1. OH-terminated amorphous SiO2 (4.1 OH nm⁻²), reaction O-H* + SiHCl3 → O-SiHCl2* + HCl, surface cell area 1.45 nm², p = 10 Pa: transition-state theory on optB88-vdW//r2SCAN+rVV10 (remark: r2SCAN+rVV10 missed its lab check on sticking probabilities; a lower path may exist; one patch of a glass that a learned potential made; the adsorbed and transition states count from slightly different forms of the surface; the reference surface relaxed to a lower form; the slab has a lower form) Arrhenius activation energy of the reaction from the adsorbed state (250 °C) 0.96 eV, log10 of the rate constant of the reaction from the adsorbed state in s⁻¹ (250 °C) 1.8
2. bare Cu(111), tricarbonyl(trimethylenemethane)ruthenium adsorbed, 0.88 nm² cell, gas at 10 Pa: transition-state theory on r2SCAN+rVV10 (remark: a lower, reacted state exists) log10 of the equilibrium fractional coverage by the intact molecule, ignoring reactions (250 °C) -7.7
3. disordered RuO2 layer on Ru(0001), with 3.8 OH per nm² (a model of ruthenium's native oxide), reaction AlMe2(OiPr) → AlMe(OiPr)* + Me* (AlMe2(OiPr) = isopropoxodimethylaluminium), 1.57 nm² cell: RPBE//r2SCAN+rVV10 (remark: not checked against measurements; a structure isn't fully relaxed; its electronic state is in doubt; one patch of a glass that a learned potential made; the reference surface relaxed to a lower form) reaction energy (from the separated reactants to the adsorbed products) -1.06 eV
4. bare W(110) surface, isopropoxodimethylaluminium adsorbed on a full inhibitor layer of butanethiol (bound by BuSH → C4H9S* + ½ H2; 6.1 per nm²), less one molecule per cell,, supercell area of 1.48 nm²: r2SCAN+rVV10 (remark: not checked against measurements; the reference layer relaxed to a lower form) molecular adsorption energy (negative if bound) -0.58 eV
5. OH-terminated amorphous HfO2 (6.7 OH nm⁻²), reaction O-H* + Y(MeCp)3 → O-Y(MeCp)2* + MeCpH (Y(MeCp)3 = tris(methylcyclopentadienyl)yttrium), supercell area of 1.19 nm²: r2SCAN+rVV10 (remark: not checked against measurements; one patch of a glass that a learned potential made; the gaseous product is hardly bound there) reaction energy (from the separated reactants to the adsorbed products) -1.31 eV
6. bare TiN(100) slab, tricarbonyl(trimethylenemethane)ruthenium adsorbed on a full inhibitor layer of iodoethane (bound by EtI → C2H5* + I*; 1.7 per nm²), supercell area of 1.78 nm²: rev-vdW-DF2//r2SCAN+rVV10 (remark: not checked against measurements; its electronic state is in doubt) molecular adsorption energy (negative if bound) -1.07 eV
7. bare Ru(0001) surface, TaCl5 adsorbed on a full inhibitor layer of (dimethylamino)trimethylsilane (bound by SiMe3(NMe2) → SiC5H14N* + ½ H2; 1.9 per nm²), supercell area of 1.57 nm²: r2SCAN+rVV10 (remark: it binds more strongly between the inhibitors; the adsorbed precursor is ionized, so this holds only at about one per cell) shortest distance from the molecule's Cl to an inhibitor's H 2.78 Å, height of the precursor's Ta above the undisturbed layer's top heavy atom 2.1 Å, net Bader charge of the adsorbed molecule -0.46 e
8. a-Si2N2O with mixed termination (1.7 NH2 + 3.4 OH + 3.4 NH per nm²), reaction O-H* + RuCp2 → O-Ru(C5H5)* + CpH (RuCp2 = bis(cyclopentadienyl)ruthenium), supercell area of 1.18 nm²: r2SCAN+rVV10 (remark: its edge-sharing tetrahedra may be unusually reactive; one patch of a glass that a learned potential made; the slab has a lower form) length of the new Ru-O bond in the product 1.92 Å